First-principles data

Compound  Symmetry  Method  Volume per atom [A^3/atom]
hexagonal Sr2Cd6Sn3  P-62m  DFT (PBEsol)  26.4
tetragonal Li2BaSnTe4  I-42m  r2SCAN+rVV10  33.4
orthorhombic Y3Cu9Al2  Immm  DFT (r2SCAN)  15.9
triclinic In24Al7SbN32  P1  r2SCANh  14.2